Simulation summary

DFT-PBEsol gives CdSbScS4 (space group I-4, #82) an electron band mass of 0.61 mₑ.
DFT-r2SCAN gives Ga2AlSb3 (space group P3m1, #156) an electron band mass of 0.05 mₑ.
DFT-r2SCAN gives Be2ZnF6 (space group C222) (+2.4% biaxial strain in the (001) plane) an electron band mass of 0.77 mₑ.
DFT-PBEsol predicts that Hf3SnO8 (space group Cmmm, #65) has an electron band mass of 0.65 mₑ.
DFT-PBEsol gives tantalum pentoxide (Ta2O5) (space group Pmm2, #25) (-0.5% strain applied along the [001] axis) an electron band mass of 0.56 mₑ.
SCAN gives a sheet of Hf2ZrS6 (remark: doubtful) an electron band mass of 0.46 mₑ.
DFT-PBE predicts that Y3TaO7 (space group Cmcm) (remark: doubtful: the result may have an error that comes from the set-up or the analysis) has an electron band mass of 1.44 mₑ.
GLLB-SC gives PbHg2SeTe2 (space group Imm2, #44) an electron band mass of 0.23 mₑ.
DFT-r2SCAN predicts that PbBiFeTiO6 (space group Imm2) (+3% biaxial strain in the (001) plane, other dimensions held) has an electron band mass of 1.74 mₑ.
DFT-PBE gives barium monoferrite (BaFe2S4) (space group I4/m, #87) (under biaxial strain of +2.4% in the (001) plane) an electron band mass of 4.93 mₑ.
DFT (LDA) gives KVSO6 (space group P2_12_12_1, #19) ([100], [010] shear strain component = +5.4%) an electron band mass of 1.84 mₑ.
GLLB-SC predicts that Ta3VO10 (space group Pm) (remark: doubtful) has an electron band mass of 3.04 mₑ.
PBE+D3 predicts that Al2AsSb (space group R3m, #160) (under biaxial strain of -0.8% in the (0001) plane) has an electron band mass of 0.09 mₑ.
SCAN gives MgLaAlO4 (space group I4mm, #107) an electron band mass of 0.39 mₑ.
GLLB-SC predicts that a sheet of aluminum nitride (AlN) has an electron band mass of 0.51 mₑ.
rev-vdW-DF2 predicts that SrFI (space group P4/nmm, #129) has an electron band mass of 0.30 mₑ.
DFT-r2SCAN gives LaSi2TaO8 (space group I-4m2, #119) (remark: doubtful) an electron band mass of 2.48 mₑ.
DFT-PBEsol gives LuTa3O9 (space group P2_1/m, #11) (-2.25% biaxial strain in (100), no Poisson relaxation) (remark: doubtful) an electron band mass of 1.68 mₑ.
DFT (LDA) predicts that CdVBiO6 (space group P-1, #2) has an electron band mass of 1.02 mₑ.
DFT (LDA) gives LiBeAs (space group P4/nmm, #129) (+1% strain applied along the [100] axis) an electron band mass of 0.31 mₑ.
DFT-PBEsol predicts that CdPbSSe (space group R3m) (+1% biaxial strain in the (11-20) plane) has an electron band mass of 0.21 mₑ.
DFT-PBEsol predicts that Sr2GeMnO6 (space group P-3m1, #164) (remark: not the ground state; doubtful) has an electron band mass of 1.74 mₑ.
DFT-PBEsol gives La4Zr3O12 (space group R-3, #148) (under biaxial strain of +1% in the (0001) plane) an electron band mass of 1.68 mₑ.
DFT-PBE predicts that HfGeSi2O8 (space group Pm) has an electron band mass of 0.56 mₑ.